First-principles data

* PrNi2Ge2 (space group I4/mmm): r2SCAN meta-GGA (remark: metallic, and in good metals electrons carry most of the heat) bulk-to-shear modulus ratio 2.25, longitudinal sound velocity 4.91 km/s, transverse speed of sound 2.60 km/s, average sound velocity 2.90 km/s, T_Debye 337 K, minimal lattice thermal conductivity (k_min) 0.85 W m⁻¹ K⁻¹
* tetragonal Fe4Al2C (space group I4_1/amd, tetragonal): r2SCAN meta-GGA resistivity × MFP, worst axis 113 ×10⁻¹⁶ Ω m², spin polarisation of the current 66 %
* tetragonal ZrV4Ru5 (space group P4/mmm, tetragonal): r2SCAN meta-GGA g(E_F) 0.87 per eV per atom
* monoclinic MnV2Se4 (space group C2/m, monoclinic): r2SCAN meta-GGA largest sphere-integrated spin magnetisation 4.28 Bohr magnetons
* LaAg4Al (space group Cmmm): r2SCAN meta-GGA interband contribution to ε_2 at 0.5 eV 72, interband contribution to ε_2 at 0.75 eV 59, interband contribution to ε_2 at 1 eV 40, interband contribution to ε_2 at 1.25 eV 24, interband contribution to ε_2 at 1.5 eV 16, interband contribution to ε_2 at 2 eV 10
* tetragonal Ta4Nb4V (space group I4/mmm, tetragonal): r2SCAN meta-GGA C11 257 GPa, C12 144 GPa, C13 141 GPa, C33 242 GPa, C44 49.6 GPa, C66 42.7 GPa
* MoFeNi6 (space group P4/mmm): r2SCAN meta-GGA reflectance (λ = 450 nm) 65 %, reflectance (λ = 550 nm) 67 %, reflectance (λ = 633 nm) 69 %, reflectance (λ = 650 nm) 69 %
* tetragonal UNiB4 (space group I4/mmm, tetragonal): r2SCAN meta-GGA U 6d projected DOS at the Fermi level (states/eV per U atom) 0.22, U 5f projected DOS at the Fermi level (states/eV per U atom) 1.77, Ni 3d projected DOS at the Fermi level (states/eV per Ni atom) 0.52, B 2p projected DOS at the Fermi level (states/eV per B atom) 0.095